Computed values

- ScMnPb (space group P4/nmm): HSE06 hybrid DFT mean density of states in a window of roughly ±0.2 eV centred on E<sub>F</sub> 0.326 states/eV per atom, near-E<sub>F</sub> spin polarization -56.77 %, largest local magnetic moment (spin contribution) 4.099 Bohr magnetons
- NiAuPd<sub>3</sub>Al (space group P-6m2): optPBE-vdW mean density of states in a window of roughly ±0.2 eV centred on E<sub>F</sub> 0.497 states/eV per atom
- MgV<sub>3</sub>N (space group Pm-3m), using the MgTi<sub>3</sub>N cell parameters: DFT (PBEsol) C<sub>44</sub> 47.45 GPa, largest local magnetic moment (spin contribution) 0.544 Bohr magnetons, Poisson's ratio ν<sub>H</sub> in the Hill approximation 0.362, polycrystalline longitudinal sound velocity 5.557 km s⁻¹, aggregate shear-wave velocity V<sub>S</sub> 2.584 km s⁻¹, Debye temperature Θ<sub>D</sub> from the average sound velocity 356.8 K
- Zr<sub>3</sub>Se<sub>2</sub> (space group I4/mmm): HSE06+D3(BJ) formation energy from the elements -1.3 eV/atom
- Co<sub>3</sub>Ga (space group Fm-3m): LAK net spin moment 1.4 Bohr magnetons per atom
- indium monoselenide (space group C2/m), under biaxial strain of -1% in the (100) plane: HSE06+D3 (remark: doubtful: the k-points may have missed a band edge, or a crossing of bands) calculated electronic band gap 2.0 eV; vs experiment: unstrained InSe (layered): band gap 1.29 eV (indirect)
- Zn<sub>3</sub>Se<sub>2</sub>Te (space group P3m1): r2SCAN meta-GGA m<sub>e</sub>* 0.12 mₑ
- Ba<sub>2</sub>HgSe<sub>2</sub>F<sub>2</sub> (space group P-4m2): r2SCAN meta-GGA bulk modulus B<sub>0</sub> 49 GPa